DFT results

Task: estimate the PET-OMat-S (machine-learned potential) result for a neutral germanium vacancy defect (VGe) (site 1 of 3) in ordered Sn$_{0.5}$Ge$_{0.5}$ in P2$_{1}$ (supercell size: 24 atoms, chemical potential limit: Sn-rich).
Answer: defect formation energy 1.21 eV

Task: estimate the vdW-DF3-opt1 result for Nb substituting for Ti (3-fold site) in Ti2W2C3 in R3m (1 in 8) (remark: doubtful: it includes the strain energy of another functional's geometry).
Answer: substitution energy 0.28 eV

Q: What does DFT-PBEsol give for BaSr$_{2}$TeS$_{2}$ in Cc?
A: The hole mass (harmonic mean over directions) is 0.481 m_e, the shear modulus (Hill average) is 25.32 GPa, the Young's modulus (Hill average) is 63.40 GPa, the highest zone-centre vibration of the computed cell is 231.1 cm⁻¹, the energy of mixing from BaSr2S3 and BaSr2Te3 in the C2/c structure is 45.23 meV/atom and the Poisson's ratio (Hill average) is 0.252.

Q: What does PET-OMat-S (machine-learned potential) give for Hf$_{3}$Se$_{4}$ in C2/m?
A: The lowest optical phonon at the zone centre (negative if imaginary) is 73.40 cm⁻¹.

Task: estimate the Stillinger-Weber (force field) result for Zn$_{5}$Hg$_{3}$Se$_{4}$Te$_{4}$ in Cm.
Answer: volume 27.4 Å³/atom

Q: What does DFT-HSE06 give for the (11-20) surface plane of MgLaSc2Pd4 in R-3m (4.6 Å film)?
A: The work function is 3.10 eV.

Task: estimate the r2SCAN+SOC result for the (100) surface of NbSiSb in P4/nmm (film 7.3 angstroms in thickness).
Answer: work function 4.34 eV

Task: estimate the HSE06+D3 result for a free-standing 2D crystal of Hf$_{3}$S$_{5}$Te in P31m (2 monolayers).
Answer: cleavage energy 0.23 J/m2